Simulation summary

When a neutral B atom interacting with a neutral Y atom in vacuum (screened-to-unscreened ratio of the internuclear potential, for the lowest state found) is calculated with scalar-relativistic r2SCAN (remark: not checked against measurements), the screening function (0.9 Å apart) is 0.0198, the screening function (1 Å apart) is 0.0133, the screening function (1.1 Å apart) is 0.00886, the screening function (1.2 Å apart) is 0.00586, the screening function (1.3 Å apart) is 0.00382 and the screening function (1.4 Å apart) is 0.00236. When a C atom (in C2H6ClSi; bonded to 3 H and Si; one of 2 alike) of the adsorbed product of the step O-H* + SiMe3Cl → O-SiMe2Cl* + CH4 on α-cristobalite SiO2(101) with 4.9 single silanols per nm² (coverage 0.61 per nm²) is calculated with HSE06 ΔSCF on r2SCAN+rVV10 geometries (remark: its lab check passed, but had no case like this; the product may have lower forms), the core-level C 1s binding energy (from the vacuum level of the adsorbate-free surface, calibrated to one measured line) is 290.06 eV. We ran DFT (LDA) on ZrO2 in the polar orthorhombic Pca2_1 structure with Mo replacing 6.25% of the cations and 3.12% of the cation sites left empty for charge compensation (mechanically free, single Zr29Mo2O64 SQS, monodomain, long axis as 1, polarization as 3, sign of P taken from the fluorite reference) (remark: not checked against measurements) and found that its elastic constant C44 is 81 GPa, its elastic constant C55 is 86 GPa and its elastic constant C66 is 120 GPa. We ran r2SCAN+rVV10 on r2SCAN geometries on an extra La atom in amorphous LaAlO3 (Fermi level at mid-gap) (remark: not checked against measurements; a learned potential made the glass) and found that its most stable charge state is 3 e. We ran optB88-vdW//r2SCAN+rVV10 on HfCl4 adsorbed on a full inhibitor layer of iodoethane (bound by EtI → C2H5* + I*; 1.7 per nm²) on amorphous HfO2 with 6.7 OH/nm² (1.19 nm² supercell) (remark: not checked against measurements; includes a rearrangement of the surface; one patch of a glass that a learned potential made) and found that its molecular adsorption energy (negative if bound) is -1.65 eV. We ran transition-state theory on rev-vdW-DF2//r2SCAN+rVV10 on the reaction Bi (second layer) + Ge (top layer) → Bi (top layer) + Ge (second layer) (direct exchange between the top two layers; the two bonded atoms swap places directly, with no adatom or vacancy to help) on clean 2×1 Si(001) with all top-layer sites occupied by germanium (2.36 nm² surface cell) (remark: not checked against measurements) and found that its log10 of the rate constant of crossing the barrier in s⁻¹ (400 °C) is 9.1, its log10 of the rate constant of crossing the barrier in s⁻¹ (600 °C) is 10.0, its log10 of the rate constant of crossing the barrier in s⁻¹ (800 °C) is 10.6 and its log10 of the rate constant of crossing the barrier in s⁻¹ (1000 °C) is 11.0. We ran r2SCAN+rVV10 on an O atom (bonded to C, and to Ru of the surface; one of 3 alike) of intact adsorbed tricarbonyl(1,3-cyclohexadiene)ruthenium on clean RuAl(110) surface (1.00 nm⁻² coverage) and found that its bond length O-C is 1.24 Å, its bond length O-Ru (to the surface) is 2.23 Å and its height above the adsorbate-free surface's top heavy atom is 2.2 Å. When WNiP2 [P63/mmc] (r2SCAN structure) is calculated with DFT (r2SCAN), the product ρλ of resistivity and mean free path (constant mean free path, along a) is 21.8 ×10⁻¹⁶ Ω m², the product ρλ of resistivity and mean free path (constant mean free path, along c) is 19.9 ×10⁻¹⁶ Ω m² and the product ρλ of resistivity and mean free path (constant mean free path, from the conductivity's mean over directions) is 21.1 ×10⁻¹⁶ Ω m². We ran r2SCAN+rVV10 on GeCl4 adsorbed on the clean C54 TiSi2(001) surface (coverage 0.64 per nm², reacted: split into Ge (on Si) and 4 × Cl (on Ti), 4 Ge-Cl bonds opened) (remark: not checked against measurements; the thin slab distorts; the surface is metastable, as it has a lower form) and found that its reactive adsorption energy from the gas (negative if exothermic) is -6.51 eV. When a shorted BaTiO3 FeCAP (P4mm phase, (001) orientation) with SrO-terminated SrRuO3(001) on both sides (single-domain TiO2-terminated slab, 13 cation layers thick, cubic perovskite SrRuO3 constrained to the slab's in-plane lattice, abrupt contacts) is calculated with PBEsol on r2SCAN+rVV10 geometries (remark: the same calculation in r2SCAN+rVV10 missed its lab check; a band edge may be pinned at the Fermi level; includes any change in the interface's bonding), the change in the electron barrier on polarization switching (pointing away from the electrode minus toward it) is 0.49 eV. When the gas-phase reaction B(OMe)3 → BH(OMe)2 + HCHO is calculated with transition-state theory on PBE0-D3(BJ) (remark: not checked against measurements), the log10 of the high-pressure rate constant in s⁻¹ (200 °C) is -20.2, the log10 of the high-pressure rate constant in s⁻¹ (300 °C) is -14.2 and the log10 of the high-pressure rate constant in s⁻¹ (400 °C) is -10.0. When AlMe2Cl adsorbed on bare rutile SnO2(110) (0.78 intact molecules per nm²) is calculated with RPBE-D3//r2SCAN+rVV10 (remark: not checked against measurements; depends on the slab's thickness; at best metastable, as a reacted form is lower in r2SCAN+rVV10), the adsorption energy (against half a free [AlMe2Cl]2 molecule) is -1.81 eV. We ran scalar-relativistic PBE0 on an isolated pair of neutral Ga and Hf atoms (lowest electronic state found, classical scattering by the repulsive part of the potential, by centre-of-mass energy) (remark: not checked against measurements) and found that its momentum-transfer cross section (at 100 eV) is 4.48 Å², its momentum-transfer cross section (at 300 eV) is 2.85 Å², its momentum-transfer cross section (at 1000 eV) is 1.62 Å² and its momentum-transfer cross section (at 3000 eV) is 0.912 Å². When F substituting for Sb (F_Sb) in GaSb (zero net charge, vacancy-interstitial-type complex with fluorine off-center, concentration 1x10^20 cm^-3) is calculated with HSE06 (partly with r2SCAN force constants) + T-matrix and Boltzmann transport (remark: the same calculation in r2SCAN missed its lab check; from a small supercell, whose images affect the defect strongly), the lattice thermal conductivity at 200 K is 17.4 W/(m K), the lattice thermal conductivity at 400 K is 11.3 W/(m K) and the lattice thermal conductivity at 600 K is 8.58 W/(m K). When the reaction cyclo[CH(SiCl2)CHCHCHCH]* → (Cp)* + SiCl2* on Ni-terminated δ-Ni2Si(100) (axes b < a < c) is calculated with harmonic transition-state theory on r2SCAN+rVV10//rev-vdW-DF2 (remark: the same calculation in rev-vdW-DF2 missed its lab check on barriers), the log10 of the forward rate constant in s⁻¹ (200 °C) is -0.6, the log10 of the forward rate constant in s⁻¹ (300 °C) is 2.1, the log10 of the forward rate constant in s⁻¹ (400 °C) is 3.9 and the log10 of the backward rate constant in s⁻¹ (300 °C, per site at unit coverages) is 2.5. We ran DFT (r2SCAN) on an O atom (bonded to 2 In and 1 Zn; 2.88 Å from the defect) at interstitial H (charge -1; as H on metal; nearest metals Ga at 1.7 Å, In at 2.0 Å, In at 2.7 Å, Ga at 3.1 Å and Ga at 3.1 Å) in amorphous InGaZnO4 quenched at 270 K/ps (remark: such values missed their lab check; a learned potential made the glass; usually not the lowest form at this charge) and found that its quadrupole coupling C_Q of ¹⁷O is 5.70 MHz and its field-gradient asymmetry η is 0.20. We ran r2SCAN + harmonic transition-state theory on a regular Zn-O bond near the interface of amorphous SiO2 on amorphous InGaZnO4 (model 2) (0.1 Å into the amorphous SiO2 from interface 1, total charge 0, reaction: Zn-O + H2O → Zn-OH + H-O) (remark: one path at one site in one model; only H's modes are counted, with one too many at the saddle; no tunnelling; not checked against measurements) and found that its kinetic isotope effect on the reverse rate, hydrogen over deuterium (at 125 °C) is 1.8 and its kinetic isotope effect on the reverse rate, hydrogen over deuterium (at 400 °C) is 1.4. When the cleavage of the Si–H bond in the Si(GeH3)2(SiH3)–H cluster model of SiGe by OH⁻ in aqueous solution (3 additional explicit water molecules, 1 M etchant, associative mechanism) is calculated with ωB97M-V/C-PCM//B3LYP-D4 (remark: this method missed its lab check; the change with temperature is unreliable), the log10 of the Eyring rate per bond in s⁻¹ (80 °C, 1 mol/L of etchant) is 0.7. When one H2O molecule in Ta2O5 (amorphous) (single-cell bottleneck in a ring containing 5 tantalum and 5 oxygen atoms, center-to-nearest-atom distance 1.7 Å in the pristine glass, closest approach 1.77 Å between H and O) is calculated with r2SCAN+rVV10 (remark: a learned potential made the glass; for the intact gas, which may also react with the glass; a lower path may be missing), the length of the hop over the barrier is 3.8 Å, the largest net move of an atom of the glass in the hop over the barrier is 0.6 Å, the barrier of that single hop from its shallower side (at coarser settings) is 0.42 eV and the barrier of that single hop from its deeper side (at coarser settings) is 1.75 eV. When Si_Ge at the (0001) I3 (T2) stacking fault in Ge [P63/mmc, #194] (charge state 0) is calculated with r2SCAN (VASP) (remark: not checked against measurements), the segregation energy (on the site nearest the fault plane, negative if bound) is 0.007 eV and the segregation energy (on the lowest site near the fault, negative if bound) is -0.010 eV. When a Cr interstitial (Cr_i) in cubic TiSrO3 (using elemental reference phases for the atomic chemical potentials) is calculated with rev-vdW-DF2 with HSE06 band edges (remark: a lower state may be missing; not checked against measurements), the formation energy with Fermi level in mid gap is 0.81 eV and the most stable charge with Fermi level in mid gap is 4 e. When the reaction cyclo[CH2CH2CH2CHCHCH]* → chd* + H* on Mo(111) (chd: 1,3-cyclohexadiene) is calculated with r2SCAN+rVV10//rev-vdW-DF2 (remark: the same calculation in rev-vdW-DF2 missed its lab check), the activation barrier from the adsorbed reactant is 0.23 eV. When the gas-phase dissociative electron attachment e⁻ + TaMeCl2 → TaCl2⁻ + CH3 is calculated with PBE0-D3(BJ)//ωB97X-D3(BJ) (remark: not checked against measurements; a ground state's spin is unsure), the thermochemical threshold energy at 0 K is 1.66 eV. We ran one-shot HSE06 on r2SCAN+rVV10 orbitals and geometries on a free-standing (111) film of 5 cation layers cut from polar orthorhombic (Pca21) ZrO2 (polar axis c, with 3 H2O taken up on each face per 46 Å² cell) (remark: not checked against measurements; sensitive to the arrangement of H) and found that its change in ionisation energy from the bare film (from the bulk band edge, mean of both faces) is -0.85 eV.